Computed values

BaAuGa2 in Cmcm; r²SCAN; formation energy -0.59 eV per atom
Fe3Ge in Pm-3m, -1% uniaxial strain along [001]; GGA-PBEsol; μ_orb of the most magnetic element 0.052 μB; elastic strain energy 0.307 meV atom⁻¹; tension-positive uniaxial stress -0.859 GPa
CTe2 in P42/mnm; PET-OMat-S+D3(BJ) (machine-learned potential); volume per atom 34.4 A^3/atom
hexagonal Ge2Bi2Te5 in P-3m1, no. 164, -1.6% biaxial strain parallel to (0001); r²SCAN; electron effective mass 0.17 m_0
anti-CdI2-type Ta2C; AM05; near-Fermi-level density of states (DOS, window half-width ≈ 0.2 eV) 0.237 states/eV per atom
NiIrCu6 in P4/mmm, no. 123; HSE; near-Fermi-level density of states (DOS, window half-width ≈ 0.2 eV) 0.396 states/eV per atom
MnCo3 in P63/mmc, no. 194; GAM; volume per atom 12.1 A^3/atom
Ca2LaYIn4Si4 in C2/m; HSE; near-Fermi-level density of states (DOS, window half-width ≈ 0.4 eV) 0.313 states/eV per atom
Cs2TeCl2Br4 in I4/mmm, no. 139; LC-ωPBE; calculated E_gap 7.14 eV
MnFeRhGe in F-43m, -1.6% biaxial strain in the (111) plane; HISS; calculated E_gap 0.00 eV
WAs in I41md, no. 109, cell parameters taken from WP; GGA-PBEsol; near-Fermi-level density of states (DOS, window half-width ≈ 0.2 eV) 0.539 states/eV per atom; avg. Fermi velocity vF 4.706 10⁵ m/s
α-USi2; GGA-PBEsol; softest optical mode frequency at q = 0 (negative if unstable) 99.41 cm-1
Sn2Se in P63/mmc, no. 194; AM05; formation energy -0.14 eV per atom
FePt6Ni in P4/mmm, no. 123, -2% biaxial strain parallel to (001); SevenNet-l3i5 (machine-learned potential); volume per atom 14.4 A^3/atom
Ru4IrCo in P3m1, no. 156, ε_[11-20] = -1.6%, uniaxial; BEEF-vdW; volume per atom 13.5 A^3/atom
ErZrCo2 in Fm-3m, +3% biaxial strain in the (110) plane; HSE; net magnetic moment μ 1.10 Bohr magnetons per atom